Calculated properties

When a-Hf0.68Zr0.17Al0.1Si0.05O1.95 is calculated with r2SCAN+rVV10 (remark: a learned potential made the glass), the amorphous limit of thermal conductivity (Cahill–Pohl) at 300 K is 0.98 W/mK, the high-temperature minimum thermal conductivity (Cahill model) is 1.1 W/mK, the speed of sound (longitudinal) is 5.05 km s⁻¹ and the transverse sound speed c_T is 2.65 km s⁻¹.

When AlPBOx glass (Al:P:B = 64:25:11) is calculated with r2SCAN+rVV10 (remark: a learned potential made the glass), the amorphous limit of thermal conductivity (Cahill–Pohl) at 300 K is 1.3 W/mK, the high-temperature minimum thermal conductivity (Cahill model) is 1.5 W/mK, the speed of sound (longitudinal) is 6.74 km s⁻¹ and the transverse sound speed c_T is 3.76 km s⁻¹.

We ran r2SCAN+rVV10 on amorphous Si70Al30 oxynitride with 26% N (remark: a learned potential made the glass) and found that its amorphous limit of thermal conductivity (Cahill–Pohl) at 300 K is 1.3 W/mK, its high-temperature minimum thermal conductivity (Cahill model) is 1.7 W/mK, its speed of sound (longitudinal) is 7.53 km s⁻¹ and its transverse sound speed c_T is 4.33 km s⁻¹.

When a-Hf0.44Sc0.44Y0.12O1.72 is calculated with r2SCAN+rVV10 (remark: a learned potential made the glass), the amorphous limit of thermal conductivity (Cahill–Pohl) at 300 K is 0.99 W/mK, the high-temperature minimum thermal conductivity (Cahill model) is 1.1 W/mK, the speed of sound (longitudinal) is 5.27 km s⁻¹ and the transverse sound speed c_T is 2.78 km s⁻¹.

We ran r2SCAN+rVV10 on a-Ge8Sb40Se52 (remark: a learned potential made the glass; its conductivities tend to be high) and found that its amorphous limit of thermal conductivity (Cahill–Pohl) at 300 K is 0.27 W/mK, its high-temperature minimum thermal conductivity (Cahill model) is 0.27 W/mK, its speed of sound (longitudinal) is 2.31 km s⁻¹ and its transverse sound speed c_T is 1.25 km s⁻¹.

When a-Si0.51P0.26Y0.23O2.015 is calculated with r2SCAN+rVV10 (remark: a learned potential made the glass), the amorphous limit of thermal conductivity (Cahill–Pohl) at 300 K is 0.98 W/mK, the high-temperature minimum thermal conductivity (Cahill model) is 1.1 W/mK, the speed of sound (longitudinal) is 5.48 km s⁻¹ and the transverse sound speed c_T is 3.05 km s⁻¹.

We ran r2SCAN+rVV10 on amorphous Si36Ca35Al29 oxide (remark: a learned potential made the glass) and found that its amorphous limit of thermal conductivity (Cahill–Pohl) at 300 K is 1.1 W/mK, its high-temperature minimum thermal conductivity (Cahill model) is 1.3 W/mK, its speed of sound (longitudinal) is 6.22 km s⁻¹ and its transverse sound speed c_T is 3.44 km s⁻¹.

When a-Ge18Te82 is calculated with r2SCAN+rVV10 (remark: a learned potential made the glass; its conductivities tend to be high), the amorphous limit of thermal conductivity (Cahill–Pohl) at 300 K is 0.23 W/mK, the high-temperature minimum thermal conductivity (Cahill model) is 0.24 W/mK, the speed of sound (longitudinal) is 2.19 km s⁻¹ and the transverse sound speed c_T is 1.20 km s⁻¹.

When a-HfSiOxNy (Hf:Si = 73:27, O:N = 52:48) is calculated with r2SCAN+rVV10 (remark: a learned potential made the glass), the amorphous limit of thermal conductivity (Cahill–Pohl) at 300 K is 0.95 W/mK, the high-temperature minimum thermal conductivity (Cahill model) is 1.1 W/mK, the speed of sound (longitudinal) is 5.03 km s⁻¹ and the transverse sound speed c_T is 2.62 km s⁻¹.

When a-Si–H (88 at.% Si and 12 at.% H, mass density 2.099 g cm⁻³) is calculated with r2SCAN+rVV10 (remark: a learned potential made the glass), the amorphous limit of thermal conductivity (Cahill–Pohl) at 300 K is 1.0 W/mK, the high-temperature minimum thermal conductivity (Cahill model) is 1.2 W/mK, the speed of sound (longitudinal) is 7.22 km s⁻¹ and the transverse sound speed c_T is 4.27 km s⁻¹.

We ran r2SCAN+rVV10 on a-Si0.51Mg0.49O1.51 (remark: a learned potential made the glass) and found that its amorphous limit of thermal conductivity (Cahill–Pohl) at 300 K is 1.2 W/mK, its high-temperature minimum thermal conductivity (Cahill model) is 1.5 W/mK, its speed of sound (longitudinal) is 6.46 km s⁻¹ and its transverse sound speed c_T is 3.66 km s⁻¹.

When amorphous Al68Y32 oxide is calculated with r2SCAN+rVV10 (remark: a learned potential made the glass), the amorphous limit of thermal conductivity (Cahill–Pohl) at 300 K is 1.2 W/mK, the high-temperature minimum thermal conductivity (Cahill model) is 1.4 W/mK, the speed of sound (longitudinal) is 6.54 km s⁻¹ and the transverse sound speed c_T is 3.56 km s⁻¹.

When a-Al0.72Hf0.12Zr0.09Y0.07O1.605 is calculated with r2SCAN+rVV10 (remark: a learned potential made the glass), the amorphous limit of thermal conductivity (Cahill–Pohl) at 300 K is 1.2 W/mK, the high-temperature minimum thermal conductivity (Cahill model) is 1.5 W/mK, the speed of sound (longitudinal) is 6.56 km s⁻¹ and the transverse sound speed c_T is 3.53 km s⁻¹.

We ran r2SCAN+rVV10 on amorphous In84Sn16 oxide (remark: a learned potential made the glass) and found that its amorphous limit of thermal conductivity (Cahill–Pohl) at 300 K is 0.90 W/mK, its high-temperature minimum thermal conductivity (Cahill model) is 1.0 W/mK, its speed of sound (longitudinal) is 5.02 km s⁻¹ and its transverse sound speed c_T is 2.52 km s⁻¹.

When a-Zr0.7Pb0.3O1.7 is calculated with r2SCAN+rVV10 (remark: a learned potential made the glass), the amorphous limit of thermal conductivity (Cahill–Pohl) at 300 K is 0.76 W/mK, the high-temperature minimum thermal conductivity (Cahill model) is 0.82 W/mK, the speed of sound (longitudinal) is 4.28 km s⁻¹ and the transverse sound speed c_T is 2.27 km s⁻¹.

We ran r2SCAN+rVV10 on a-Ge10Sb29Se61 (remark: a learned potential made the glass; its conductivities tend to be high) and found that its amorphous limit of thermal conductivity (Cahill–Pohl) at 300 K is 0.26 W/mK, its high-temperature minimum thermal conductivity (Cahill model) is 0.26 W/mK, its speed of sound (longitudinal) is 2.24 km s⁻¹ and its transverse sound speed c_T is 1.21 km s⁻¹.